According to r2SCAN+rVV10, polar orthorhombic (Pca21) HfO2 with Er on 6.25% of the cation sites and compensating vacancies on 1.56% of the O sites (clamped to the polar phase's (001) plane at +2% biaxial strain, in its own lowest orientation, one quasi-random Hf30Er2O63 cell) has a crystal volume per cation-sublattice site of 34.15 Å^3 and an average in-plane stress (positive = tensile, negative = compressive) of 5.9 GPa.
According to ωB97M-V/C-PCM//B3LYP-D4, Si–O bond cleavage in Si(OH)$_{2}$F-OSiH$_{3}$ (a cluster model of SiO$_{2}$) by H$_{3}$PO$_{4}$ in aqueous solution (microsolvated by 4 extra waters, 1 mol/L etchant, associative route, not the most favorable path found) (remark: this method missed its lab check) has a largest free energy barrier at 25 °C measured from the reactants or any preceding minimum of 70.1 kJ mol⁻¹.
According to HSE06 ΔSCF on r2SCAN+rVV10 geometries, an O atom (in a molecule with no bond to the surface; bonded to H and C; accepting an H bond from N, donating an H bond to N) of intact adsorbed EtCOOH on (0001)-oriented β-Si$_{3}$N$_{4}$ with surface concentrations of 6.0 × 10¹⁴ NH$_{2}$/cm² and 6.0 × 10¹⁴ NH/cm² (surface concentration Γ = 0.67 nm⁻²) (remark: its lab check passed, but had no case like this) has an O 1s BE (vs. E$_{vac}$ of the adsorbate-free surface, one-point calibration to experiment) of 536.68 eV.
At the r2SCAN+rVV10//rev-vdW-DF2 level, dissociation of adsorbed CuCl into Cu and Cl on the Al-terminated (001) surface of θ-CuAl$_{2}$ at a precoverage of 5.5 Cu per nm² (simulation cell of 1.46 nm² in the surface plane) (remark: the same calculation in rev-vdW-DF2 missed its lab check on clean surfaces' barriers; an adsorbed state may be short-lived; the layer has a lower arrangement that the search missed; the surface itself rearranges; the layer rearranges into a lower form than its reference; a lower path, on which other bonds change too, may exist) shows a forward activation barrier from the adsorbed reactant of 0.32 eV.
According to RPBE, interfacial Au in Mo(110)/bcc Ta(110) matched in a coincidence cell (0.63 nm² of interface per solute atom, supercell with 9:8 surface cells, rotation angle 19.5°, in-plane strains in Ta of 1.1% and 1.1%) (remark: not checked against measurements; an idealized interface, with no sites tried inside the Ta; an atom of the conductor has entered the other material) has a min E$_{seg}$ vs. substitutional solute in bulk Mo (E$_{seg}$ < 0: segregation favored) of -0.90 eV.
At the GGA-PBEsol level, polar Pca2₁ Hf$_{0.5}$Zr$_{0.5}$O$_{2}$ with anion-site N at 3.12% and charge-compensating O vacancies at 1.56% of the O sites ((001) film with ε$_{xx}$ = ε$_{yy}$ = -2% in the film plane, one Hf$_{16}$Zr$_{16}$O$_{61}$N$_{2}$ SQS supercell, homogeneous reversal, former spacer layers carrying the polarization afterwards and former polar layers acting as spacers) (remark: not checked against measurements) shows a ferroelectric switching energy barrier of 67.6 meV per formula unit, an energy of the switched state relative to the initial state, with the dopant sites unchanged of 40.8 meV per formula unit and a P$_{sp}$ (half the switching charge along c) of 57.8 μC cm⁻².
According to r2SCAN+rVV10//rev-vdW-DF2, the loss of one H atom from adsorbed CH$_{3}$OH to the Ru(0001) surface, leaving CH$_{3}$O* and H*, at a CH$_{3}$ precoverage of 5.9 per nm² (simulation cell of 1.02 nm² in the surface plane) (remark: not checked against measurements) has a reaction energy with each species adsorbed separately of -0.52 eV.
According to r2SCAN on r2SCAN+rVV10 geometries, reacted 1,3-dimethylimidazol-2-ylidene (turned into C5H9N2 (with H from the slab, with no bond to the surface)) on (001)-oriented anatase TiO$_{2}$ after surface hydroxylation (4.7 × 10¹⁴ terminal OH groups/cm²) (surface concentration Γ = 0.78 nm⁻²) (remark: the real surface's full reconstruction is left out; other products may be lower) has a vacuum level with the adsorbate relative to that of the adsorbate-free surface of -1.57 eV.
According to HSE, the vacancy–fluorine complex (V$_{\mathrm{O}}$–F$_{\mathrm{O}}$) in tetragonal ZrSiO$_{4}$ (space group I4$_{1}$/amd) (charge 0, spin 1/2, about Cs symmetry, nucleus: Si with 2 O at 1.68 Å, with the most spin) (remark: this charge is never the stable one; the isotropic part lacks core polarization) has a ²⁹Si principal hyperfine coupling constant (smallest in magnitude) of 58.3 MHz, a ²⁹Si principal hyperfine coupling constant (intermediate in magnitude) of 63.8 MHz and a silicon-29 hyperfine interaction along the principal axis of strongest coupling of -85.2 MHz.
At the transition-state theory with Eckart tunneling on ωB97M-V//ωB97X-D3(BJ) level, the protolytic elimination of HBr from MoO$_{2}$(CH$_{3}$O)Br + CH$_{3}$OH to form MoO$_{2}$(CH$_{3}$O)$_{2}$ in the gas phase (remark: this method missed its lab check on rates) shows a log₁₀[k$_{∞}$(100 °C)/(cm³ molec⁻¹ s⁻¹)] of -18.8, a log₁₀[k$_{∞}$(200 °C)/(cm³ molec⁻¹ s⁻¹)] of -18.0, a log₁₀[k$_{∞}$(300 °C)/(cm³ molec⁻¹ s⁻¹)] of -17.4 and a log₁₀[k$_{∞}$(400 °C)/(cm³ molec⁻¹ s⁻¹)] of -17.0.
According to DD-RSH-CAM, the manganese interstitial in rhombohedral Pb$_{2}$ZrTiO$_{6}$ (space group R3m) (remark: a lower state may be missing; this method missed its lab check on levels) has a no-phonon line energy for hole trapping by the defect in charge state +2 of 2.41 eV, a Franck–Condon shift for hole capture at charge +2 of 1.62 eV, a mean energy of the phonons coupled to hole capture by a centre of charge +2 of 57 meV, a Huang–Rhys factor (lower bound) for hole capture in the +2 charge state of 28.3 and a classical barrier for nonradiative hole capture in charge state +2 of 0.10 eV.
According to LAK on r2SCAN geometries, an O atom (bonded to 4 In; 2.71 Å from the defect) at interstitial H (charge -1; as H on metal; nearest metals Zn at 1.7 Å, In at 1.9 Å, In at 2.7 Å, In at 3.3 Å and Ga at 3.3 Å) in a-In–Ga–Zn–O with cation ratio In:Ga:Zn = 5:1:3 (remark: such values missed their lab check; a learned potential made the glass; usually not the lowest form at this charge) has a NQCC C_Q for ¹⁷O of 3.56 MHz.
At the r²SCAN level, one impact of a neutral 25 eV Kr atom on bare Cu(111) (incident along the normal, on a line that passes 0.71 Å from Cu at the top and 1.90 Å from Cu at the top, slab at 0 K, at the moment of the greatest force on the projectile) (remark: not checked against measurements; one trajectory, not a mean) shows a PE vs. resting slab + distant projectile of 11.10 eV.
According to rev-vdW-DF2, the reaction SiH3N(CH3)2* → SiH2N(CH3)2* + H* on Si-terminated C54-TiSi2(111) precovered with 5.9 I per nm² (1.36 nm² cell) (remark: this method missed its lab check on clean surfaces' barriers; the layer has a lower arrangement that the search missed; the saddle has no imaginary mode on a rigid slab; the surface itself rearranges; it binds differently on the clean surface) has a coverage-induced shift of the transition-state energy from its clean-surface value, both relative to the gas phase of 1.25 eV.
According to ωB97M-V//ωB97X-D3(BJ), the gas-phase protolysis TiCpCl3 + CH3OH → Ti(CH3O)Cl3 + CpH (remark: this method missed its lab check on transition metals' reaction enthalpies) has an enthalpy change of the reaction at 298 K of 12.3 kJ mol⁻¹, a reaction free energy ΔG at 100 °C and 1 bar of 7.0 kJ mol⁻¹, a reaction free energy ΔG at 200 °C and 1 bar of 6.6 kJ mol⁻¹, a reaction free energy ΔG at 300 °C and 1 bar of 6.3 kJ mol⁻¹ and a reaction free energy ΔG at 400 °C and 1 bar of 6.1 kJ mol⁻¹.
At the RPBE//r2SCAN+rVV10 level, the etch step *AlF + HF(g) → *AlF-F + H (on 1 N) (HF splitting its H-F bond) on AlN(0001) at 0.75 monolayer F coverage (per outermost Al atom) (at a site with one Al that starts bonded to F at 1.67, N at 1.91, N at 1.93 and N at 1.93 Å, 1.00 nm² cell) (remark: not checked against measurements; a higher saddle may lie on the way; the polar slab has an unscreened field; the saddle covers only a later part of the step; the saddle covers only part of the step) shows a reverse activation energy of 0.78 eV.
According to r2SCAN on r2SCAN+rVV10 geometries, an F atom (in F4S, which has no bond to the surface; bonded to S; one of 2 alike) of reacted SF6 (split into F4S (with no bond to the surface) and 2 × F (on Si)) on Si$_{0.5}$Ge$_{0.5}$(100) with OH and H coadsorbed at the Si and Ge sites, respectively, of every dimer, on alternate sides of the row (surface concentration Γ = 0.82 nm⁻²) (remark: one random arrangement of the alloy; other products may be lower; less sure, as electrons probably drifted into a level that the hole pulls down) has a QTAIM charge of F in the presence of the core hole, including the hole's charge of 0.04 e and an increase in the adsorbate's Bader electron population with the core hole (an overestimate of the charge transfer) of 0.29.
According to binary-encounter-Bethe (BEB) theory on G0W0 levels//ωB97X-D3(BJ), gaseous Ti(tBu)(OMe)3 (name: (tert-butyl)trimethoxotitanium) (remark: not checked against measurements) has a total electron impact ionisation cross-section at 10 eV of 0.309 Å², a total electron impact ionisation cross-section at 12 eV of 1.37 Å², a total electron impact ionisation cross-section at 15 eV of 4.23 Å², a total electron impact ionisation cross-section at 20 eV of 11.1 Å², a total electron impact ionisation cross-section at 30 eV of 20.9 Å² and a total electron impact ionisation cross-section at 50 eV of 29.1 Å².
According to HSE06 ΔSCF on HSE06+D3(BJ) geometries, an O atom (bonded to 1 H at 0.97 Å and 2 Hf at 2.11 to 2.16 Å; bonded to the added H; 0.8 Å into the amorphous HfO2 from the interface) at a Se vacancy with added 2 H (charge +2; 1.3 Å into the monolayer WSe2 from the interface) in a stack of a-HfO$_{2}$/ML-WSe$_{2}$ (remark: atoms' shifts narrowly missed their lab check; one small model of the interface) has a ΔBE (O 1s, same atom, with defect minus without) of 2.58 eV.
According to r2SCAN with semicore states, a Ga atom (bonded to 4 O at 1.84 to 1.91 Å) in amorphous GaZnO_x (Ga/Zn = 1/2) (melt-quench model no. 5, without defects) (remark: such values missed their lab check; a learned potential made the glass; the sign means little, as η is near 1) has a ⁷¹Ga C_Q of 16.5 MHz.
At the r2SCAN+rVV10 level, polar orthorhombic Hf$_{0.25}$Zr$_{0.75}$O$_{2}$ (space group 29) with a cation-site Ti fraction of 6.25% (zero stress, one Zr$_{23}$Hf$_{7}$Ti$_{2}$O$_{64}$ special quasirandom structure (SQS)) shows a crystal volume per cation-sublattice site of 33.43 Å^3 and an average polar anion displacement relative to the fluorite structure of 0.280 angstrom.
According to HSE, niobium substituting for magnesium in MgO (charge +2, spin 1/2, about D4h symmetry, nucleus: Nb with 6 O at 2.00 to 2.09 Å, part of the defect and with the most spin) (remark: transition-metal guests' couplings missed their lab check; much of the isotropic part may be the PAW potential's error; the PAW potential put a test molecule's isotropic part far off; the orbital term is left out, and may be large) has a ⁹³Nb isotropic hyperfine coupling constant of -261 MHz.
At the GGA-PBEsol level, substitutional Si on Al sites at the IrAl(110)/O-terminated α-quartz SiO$_{2}$(0001) coincidence interface (area per solute 1.27 nm², supercell with 10:6 surface cells, rotation angle 0°, in-plane strains in SiO$_{2}$ of 1.4% and -0.6%) (remark: not checked against measurements; an idealized interface, with no sites tried inside the SiO2; the partner has distorted) shows a solute segregation energy to the energetically preferred site from a substitutional site in bulk IrAl (negative if bound) of -1.21 eV.
At the TASK on r2SCAN geometries level, 3C-SiC (space group F-43m) doped with 1.5×10²¹ cm⁻³ Mn occupying 3.12% of the C sites (supercell with periodic neutral dopants, lattice constants from r2SCAN for the undoped host, m site, no spin-orbit) (remark: not checked against measurements; another form is close in energy, and other methods may prefer it) shows a ΔE$_{VBM}$ (doped − undoped, lowest sublevel, minority spin) of -0.353 eV, a minority-spin spectral weight carried by the lowest level arising from the splitting of the valence band maximum (VBM) of 36 %, a shift due to doping of the second-lowest minority-spin level arising from the splitting of the valence band maximum (VBM) of -0.278 eV, a spectral weight of the second-lowest-energy component of the split valence band maximum in the minority-spin channel of 25 %, a doping shift of the third-lowest component of the split valence band edge, minority spin of 0.468 eV and a relative spectral weight of the third-lowest level of the split VB edge, minority spin of 13 %.